Calculated properties

DFT (LDA) run on Au2AgZn (space group R-3m), (11-20) surface, 4.3 Å film finished: calculated energy gap = 0.0 eV
DFT-PBEsol run on HfTi2SiO8 (space group No. 35), (1 0 0) surface plane, slab thickness = 9.6 Å finished: ionization energy = 7.3 eV
rVV10 run on GaSF (space group P3m1) finished: harmonic mean of the directional hole effective masses = 1.751 m_0
r2SCAN+rVV10 run on delafossite silver indium oxide, Ga-for-Ag substitution, substituted fraction x = 1/7 finished: substitution energy E_sub = -0.5 eV
r2SCAN+SOC run on Ni3Cu (space group No. 123) finished: density of states N(E) averaged over approximately EF ± 0.2 eV = 0.996 states/eV per atom, largest atomic spin magnetic moment = 0.729 μB, maximum absolute local orbital moment = 0.047 μB
DFT-HSE06 run on La3Ir3Ga2 (space group Cmcm) finished: calculated energy gap = 0.0 eV
DFT-PBEsol run on Ti2MoAu (space group No. 225) finished: enthalpy of formation = -0.3 eV atom⁻¹
DFT-PBEsol run on CuSnZnMnSe4 (space group C2) finished: V/N = 24 Å^3/atom